transition-state theory on rev-vdW-DF2//r²SCAN+rVV10 (no better than guessing on published processes) predicts that the initial uptake of bis(cyclopentadienyl)dimethylhafnium after the inhibitor bis(dimethylamino)dimethylsilane (100 Pa; a layer with a one-molecule gap in each cell wherever it stays) on pair of bare Cu(111) and, as its reference, amorphous HfO2 with 6.7 OH/nm² (P_prec = 10 Pa) (remark: this method missed its lab check on sticking probabilities; first steps on ideal surfaces, not a film's selectivity; one patch of a glass that a learned potential made; the limits are for a further step that takes 1 s or no time; this approach missed its lab check on selectivity; uptake on Cu(111) may be too high; uptake on HfO2 is rough) has a lower limit of log10 of the uptake rate on Cu(111) over that on HfO2 (150 °C) of -4.4, a lower limit of log10 of the uptake rate on Cu(111) over that on HfO2 (250 °C) of -3.6, a lower limit of log10 of the uptake rate on Cu(111) over that on HfO2 (350 °C) of -2.8, a upper limit of log10 of the uptake rate on Cu(111) over that on HfO2 (150 °C) of 1.2, a upper limit of log10 of the uptake rate on Cu(111) over that on HfO2 (250 °C) of 1.2 and a upper limit of log10 of the uptake rate on Cu(111) over that on HfO2 (350 °C) of 1.2.
PBE0-D3(BJ) gives the gas-phase reaction Ti(NEtMe)4 + NH3 → Ti(NH2)(NEtMe)3 + HNEtMe (remark: not checked against measurements; the barrier from the reactants' complex may be much higher) an activation enthalpy at 298 K (one step, from separated reactants) of 45.6 kJ/mol and an activation entropy at 298 K and 1 bar (one step, from separated reactants) of -182 J/(mol K).
PBEsol on HSE06 geometries predicts that Cr on Ga's site in β-Ga2O3 (space group C2/m) (charge 0, spin 3/2, on the Ga site with 6 O at a mean 2.00 Å, about Cs symmetry, nucleus: Cr with 6 O at 1.96 to 2.04 Å, part of the defect and with the most spin) (remark: not checked against measurements; the sign means little, as η is near 1) has a quadrupole coupling eQVzz/h of ⁵³Cr of 4.86 MHz.
r²SCAN on HSE06 geometries gives Mn on Hf's site in monoclinic HfO2 (space group P21/c) (charge -1, spin 2, about C1 symmetry, nucleus: Mn with 6 O at 1.88 to 2.26 Å, part of the defect and with the most spin) (remark: transition-metal guests' couplings missed their lab check; the orbital term is left out, and may be large) an isotropic ⁵⁵Mn hyperfine coupling a of -111 MHz and an axial ⁵⁵Mn hyperfine coupling b (A∥ = a + 2b) of 28.9 MHz.
PBEsol ΔSCF on r²SCAN+rVV10 geometries predicts that a Co atom (in C6H5CoO; bonded to 6 C, and to 3 W of the surface) of reacted CoCp(CO)2 (split into C6H5CoO (on W) and CO (on W)) on clean W(110) (surface coverage 0.88 nm⁻²) (remark: not checked against measurements; other products may be lower; less sure for a transition metal in a compound) has a core-level Co 2p3/2 binding-energy shift (relative to Co bonded to 7 C in gaseous CoCp(CO)2, after adding the adsorbate-free surface's work function) of -2.59 eV.
r2SCAN gives the asymmetric 71° grain boundary (1 0 1)/(-4 3 -5) in D022 Al3Ti an excess volume per area of 0.34 Å, a shortest Al-Al distance of 2.47 Å, a shortest Al-Ti distance of 2.57 Å and a shortest Ti-Ti distance of 2.82 Å.
ωB97M-V/SMD//B3LYP-D4 predicts that H3O⁺-mediated Si–O bond hydrolysis in Si(OSiH3)(OH)F–OSiH3 (SiO2 cluster model) in aqueous solution (3 added explicit waters, c(etchant) = 1 mol/L, along the associative path) (remark: this method missed its lab check; probably too high, as the hydronium must stay beside the bond) has a Gibbs energy barrier at 25 °C (largest rise from the reactants or any minimum reached first) of 83.0 kJ/mol, a log10 of the Eyring rate per bond in s⁻¹ (25 °C, 1 mol/L of etchant) of -1.8 and a log10 of the second-order Eyring rate constant per bond in L mol⁻¹ s⁻¹ (25 °C, dilute limit) of -1.8.
PBEsol ΔSCF on HSE06 geometries predicts that an O atom (bonded to 1 H at 1.04 Å and 2 Si at 1.73 Å; bonded to the added H; 4.2 Å into the amorphous SiO2 from the interface) at interstitial H (charge +1; 4.7 Å into the amorphous SiO2 from the interface) in a stack of SiO2 on Si(001) under 1.5% biaxial tension (remark: atoms' shifts narrowly missed their lab check; one small model of the interface) has a core-level O 1s binding-energy shift (relative to the same atom without the defect) of 2.98 eV, an initial-state part of the O 1s shift (relative to the same atom without the defect) of 2.99 eV and a final-state (screening) part of the O 1s shift (relative to the same atom without the defect) of -0.01 eV.
r2SCAN gives interstitial O paired with Ru substituting for Al in Al (space group Fm-3m) (108-site supercell, pair separation 4.35 Å, 1 common host neighbor, O coordinated by 4 Al) a change in the relaxation volume on pairing of 0.4 Å³, a largest displacement of a host atom of 0.17 Å, a Bader charge of Ru of -3.30 e, a shortest Ru-Al distance of 2.68 Å, a displacement of Ru off the lattice site of 0.03 Å and a Bader charge of O of -1.86 e.
RPBE-D3//r²SCAN+rVV10 gives α-cristobalite SiO2(101) (4.9 single silanols per nm²) with adsorbed ZrBr4 (undissociated, 0.61 molecules/nm²) (remark: the same calculation in r2SCAN+rVV10 missed its lab check) an adsorption energy (negative if bound) of -0.67 eV.
LDA + Kubo-Greenwood on PBEsol geometries gives Si randomly substituted for Ru in RuSi (space group Pm-3m) (11.8 defects per 100 lattice sites, i.e. 24% of the Ru sublattice, static lattice, directionally averaged) (remark: not checked against measurements; the true value may be far higher, owing to localization; the lattice partly rebuilt itself on relaxing; a cell changed shape, which a film might not allow; not fully relaxed) a residual resistivity of 359 μΩ cm and a residual resistivity per defect concentration of 30 μΩ cm per % of sites.
r²SCAN+rVV10 predicts that a C atom (bonded to 3 H and C; one of 2 alike) of intact adsorbed HNEt2 on clean NiSi(010) slab (Miller indices referred to the Pnma cell with b shortest) (surface coverage 0.89 nm⁻²) (remark: the thin slab distorts; the surface is metastable, as it has a lower form) has a shortest bond length C-H of 1.09 Å, a longest bond length C-H of 1.10 Å, a bond length C-C of 1.51 Å and a height above the adsorbate-free surface's top heavy atom of 3.2 Å.
PBEsol on HSE06 geometries gives V_Si in sinoite (Si2N2O) (charge -3, spin 1/2, about C1 symmetry, nucleus: N with 2 Si at 1.63 to 1.64 Å, 2.77 Å from the atom with the most spin) an isotropic ¹⁴N hyperfine coupling a of 34.0 MHz, an axial ¹⁴N hyperfine coupling b (A∥ = a + 2b) of 11.2 MHz, a quadrupole coupling eQVzz/h of ¹⁴N of -1.51 MHz and a net spin on the atom (in its Voronoi cell) of 0.243 electrons.
LAK on r²SCAN geometries predicts that an O atom (bonded to 1 Ga and 2 Zn; 2.83 Å from the defect) at an O vacancy holding one H (charge +1; as H on metal; the missing O was bonded to 1 Ga and 2 Zn; nearest metals Zn at 2.1 Å, Ga at 2.2 Å, Zn at 2.5 Å, Zn at 3.3 Å and Ga at 3.8 Å) in amorphous InGaZnO4 of low density (5.53 g/cm³) (remark: such values missed their lab check; a learned potential made the glass; includes a lasting rearrangement of the glass) has a quadrupole coupling C_Q of ¹⁷O of 3.87 MHz.
r2SCAN gives an In atom (with a share of the trapped electrons; neighbours O at 2.11, 2.17, 2.19, 2.24 and 2.27 Å; nearest metal In at 2.75 Å; 6.0 Å from the defect) at an O vacancy holding one H (charge -1; as H on metal; the missing O was bonded to 4 Ga; nearest metals Ga at 1.7 Å, Ga at 2.0 Å, Ga at 2.2 Å, Ga at 2.2 Å and Ga at 3.3 Å) in amorphous In-Ga oxide (In:Ga = 1:2) (remark: not checked against measurements; a learned potential made the glass; it may ionize in a larger cell; metals trap two of the electrons, and in HSE06 such forms are almost never as stable as charge +1; without the cell's charged background, about 0.2 eV higher per unit of positive charge; with the core hole its sign may differ) an initial-state In 1s binding-energy shift (relative to its element's mean in the defect-free film) of -0.54 eV and an initial-state In 1s binding-energy shift (relative to the same atom without the defect) of -0.38 eV.
ωB97M-V//PBE0-D3(BJ) predicts that the gas-phase reaction B(iPr)3 → BH(iPr)2 + propene (remark: not checked against measurements) has a reaction enthalpy at 298 K of 121.3 kJ/mol, a Gibbs energy of reaction at 298 K and 1 bar of 64 kJ/mol, a Gibbs energy of reaction at 500 K and 1 bar of 24 kJ/mol and a Gibbs energy of reaction at 700 K and 1 bar of -16 kJ/mol.
LAK on r²SCAN geometries gives an O atom (neighbours Ga at 1.85 Å (which has 4 O), Ga at 1.87 Å (4 O), Zn at 1.94 Å (4 O); 5.59 Å from the defect) at an O vacancy holding one H (charge 0; as H on metal; the missing O was bonded to 2 Ga and 2 Zn; nearest metals Zn at 1.7 Å, Ga at 2.1 Å, Zn at 2.4 Å, Ga at 2.5 Å and Ga at 3.5 Å) in non-crystalline Ga-Zn oxide of metal composition Ga:Zn = 2:1 (remark: a learned potential made the glass; this form is never the stable one in HSE06) a net s spin on the atom (in its PAW sphere) of 0.011 electrons and a net p spin on the atom (in its PAW sphere) of 0.056 electrons.
CCSD(T)//ωB97X-D3(BJ) predicts that the gas-phase dissociative ionization e⁻ + SnF(OH)2 → SnF(OH)⁺ + OH + 2 e⁻ (remark: not checked against measurements) has a thermochemical threshold energy at 0 K of 11.98 eV.
RPBE on rescaled r²SCAN geometries predicts that a substrate-free layer, 2.23 nm thick, parallel to the (110) plane of Mo (space group Im-3m) (10 ML, T = 300 K, I ∥ [001]) (remark: not checked against measurements) has a ballistic conductance per width of 37.0 G₀/nm, a ballistic conductance per cross-sectional area of 1.28 ×10¹⁵ S/m², a ratio to the bulk's ballistic conductance per area of 1.02 and a ratio to the bulk's conductivity (at the same constant relaxation time) of 0.890.
rev-vdW-DF2 gives the reaction Ta(NH2)Cp(CO)* → Ta(NH2)(Cp)* + CO* on N-terminated ε-TaN(10-11) (remark: this method puts whole depositions too far uphill) a reaction energy (each species adsorbed separately) of 0.82 eV.
ωB97X-D3(BJ) predicts that gaseous SnMeEt (name: ethyl(methyl)tin) has a Sn-C distance (center to ligand) of 2.181 Å and a C-Sn-C angle of 93 degrees.
HSE06 (relaxed in HSE06) gives interstitial O in amorphous In-Zn oxide (In:Zn = 1:1) (Fermi level at the conduction band minimum, against ½O2) (remark: a learned potential made the glass; not checked against measurements, and a related check on crystals missed) a standard deviation over sites of the formation energy (charge -1) of 0.16 eV and a standard deviation over sites of the formation energy (charge -2) of 0.25 eV.
ωB97M-V/SMD//B3LYP-D4 gives the cleavage of the Si–Ge bond by aqueous HF2⁻ in the SiHF2-GeH3 cluster model of SiGe (3 added explicit waters, c(etchant) = 1 mol/L, along the associative path) (remark: this method missed its lab check) an electronic energy of the third intermediate relative to the separated reactants (with the bond broken and a new group on the center) of -64.1 kJ/mol, an electronic energy of the fourth transition state relative to the separated reactants (H transfer) of -63.1 kJ/mol and an electronic energy of the product complex relative to the separated reactants of -183.6 kJ/mol.
r²SCAN+rVV10 predicts that one He atom in ZrSiO4 glass (TS geometry, bottleneck site of one supercell, within a ring formed by 3 Zr, 4 Si and 7 O atoms, centred 1.59 Å from the closest atom of the undistorted network, shortest contact He···O = 2.08 Å) (remark: a learned potential made the glass) has a harmonic wavenumber of the guest with the glass held still (highest mode) of 730 cm-1 and a harmonic wavenumber of the guest with the glass held still (2nd highest mode) of 240 cm-1.
r²SCAN+rVV10 predicts that Hf0.5Zr0.5O2 in the tetragonal P42/nmc structure with Zn replacing 6.25% of the cations, charge-balanced by vacancies on 3.12% of the O sites (stress-free, Hf15Zr15Zn2O62 SQS supercell, one configuration) has a density of 8.100 g/cm³ and an effective polar phonon frequency of 215 cm-1.
RPBE//rev-vdW-DF2 gives an adlayer of OH on Al-terminated θ-CuAl2(001) (1.46 nm² cell) (remark: not checked against measurements; the surface itself rearranges; lies above a mixture of thinner and denser layers in rev-vdW-DF2) a mean formation energy per adsorbate (5.5 per nm², against H2O(g) and H2(g)) of -1.12 eV and a mean formation energy per adsorbate (8.2 per nm², against H2O(g) and H2(g)) of -1.16 eV.
harmonic transition-state theory on rev-vdW-DF2 predicts that the surface reaction CCCCC_ads → CCCC_ads + C_ads at the Al/Ni-terminated (110) surface of NiAl (remark: this method missed its lab check on barriers) has a log10 of the forward rate constant in s⁻¹ (200 °C) of -4.0, a log10 of the forward rate constant in s⁻¹ (300 °C) of -1.1, a log10 of the forward rate constant in s⁻¹ (400 °C) of 1.0 and a log10 of the backward rate constant in s⁻¹ (300 °C, per site at unit coverages) of 3.4.
r2SCAN gives interstitial H at the MoSi2(110)/TaN(0001) coincidence interface (tetragonal MoSi2, Ta-terminated WC-type TaN) (1 solute per 0.71 nm², 4:9 surface unit cell match, twist angle 0.1°, TaN strain 2.8% and 2.5%) (remark: this method missed its lab check; an idealized interface, with no sites tried inside the TaN; the host has moments that may be an artifact; the conductor would break within itself first) a Rice-Wang change in the work of separation per solute atom (negative if embrittling) (solute on the TaN fracture surface) of -1.61 eV and a change in the work of separation per area (solute on the TaN fracture surface) of -0.36 J/m².
ωB97M-V//ωB97X-D3(BJ) predicts that the dissociative (e,2e) reaction of gas-phase MoO2Cl(NH2) leading to neutral MoO2(NH2) and the Cl⁺ ion (remark: not checked against measurements) has a thermochemical threshold energy at 0 K of 17.18 eV.
HSE06 predicts that O vacancy near the amorphous Al2O3/amorphous InGaZnO4 interface (z = 3.2 Å into a-Al2O3 (z = 0 at interface 1), bonding neighbors: 4 Al, EF = 0 at the a-InGaZnO4 VBM, O2 molecules as chemical potential reference) (remark: one site in one model; not checked against measurements) has a formation energy (charge +1) of 3.20 eV and a formation energy (charge 0) of 6.65 eV.
CCSD(T)//ωB97X-D3(BJ) gives the gas-phase DEA reaction C2F3 + e⁻ → CF2C⁻ + F (parent molecule: trifluorovinyl radical) (remark: not checked against measurements) a thermochemical threshold energy at 0 K of 2.14 eV.
PBEsol + Landauer transport predicts that Mg-for-Si substitution at the (011) twin boundary of C54-TiSi2 (areal solute density 3.53 atoms/nm², lattice parameters ordered a < b < c) (remark: the same calculation in r2SCAN missed its lab check on pure metals' clean boundaries; the solute hardly binds there; the solute's site lies off the boundary plane; may not be converged) has a specific resistance added to the clean boundary's of 0.822 fΩ m², a specific resistance of 1.61 fΩ m², a mean electron reflection probability of 49.5 % and a Landauer conductance per area of 0.3084 ×10¹⁵ S/m².